[GGA-PBEsol] ZrCuIn2 (P4/mmm): volume = 18.9 Å³/atom
[HSE06 hybrid DFT] Ag₄CuAl₅ (P6̄m2): volume = 16.1 Å³/atom